Simulation summary

According to DFT-r2SCAN, orthorhombic La5Pd6 (Cmmm) has a Fermi-level density of states of 0.69 per eV per atom.